Simulation summary

PtSnO4 in I4_1md by SG4 -> effective mass of electrons 0.44 m0
ScGaLi2O4 in I-4, in the Li2GaAlO4 lattice by DFT-HSE06 -> calculated minimum direct band gap 6.570 eV
TiHfSi in P4/nmm by PET-OMat-S (machine-learned potential) -> Hill-averaged shear modulus GH 56.85 GPa, E_VRH 149.3 GPa, ΔE relative to P-62m 5.10 meV per atom, Poisson's ratio (Voigt–Reuss–Hill average) 0.313
GaCs2AgF6 in P-3m1, in the AgTl2GaF6 lattice by DFT-PBEsol (remark: without LO-TO splitting) -> ω_max(Γ) 486 cm-1
Al3GaSb3As in Pmm2 by revTPSS -> atomic volume 28 Å³ per atom
InCd3La6 in Pmm2, in the La6Tl3In lattice by DFT-HSE06 (remark: doubtful: it relaxed to a cell whose proportions differ from the given one's by over 8%) -> electronic density of states near the Fermi level (within about 0.2 eV) 0.935 states/eV per atom
LaPdP in P63/mmc by vdW-DF3-opt2 -> electronic density of states near the Fermi level (within about 0.2 eV) 0.339 states/eV per atom
TiGeO4 in I-4m2, biaxially strained by +2% in the (001) plane by M06 -> calculated bandgap 4.5 eV
TaLi3Se2Te2 in Cmm2, uniaxial strain ∥ [010]: +0.75% by DFT-PBEsol -> wavenumber of the lowest-lying optical phonon at the Brillouin zone centre (negative if imaginary) 34.33 cm-1, mean clamped-ion dielectric constant 4.010, long-wavelength refractive index n∞ averaged over polarisation directions 2.002
Sc2SSe2 in Immm by MS0 -> atomic volume 24 Å³ per atom
CuMoNbTi in F-43m, biaxially strained by -0.5% in the (001) plane by DFT-r2SCAN -> electronic density of states near the Fermi level (within about 0.2 eV) 0.943 states/eV per atom, mean carrier speed at the Fermi energy 3.480 10⁵ m/s, E_strained − E_unstrained 0.375 meV per atom, avg. in-plane stress (+ = tension) -0.813 GPa
Y2S3 in P-3m1 by DFT (LDA) (remark: without LO-TO splitting) -> ω_max(Γ) 323 cm-1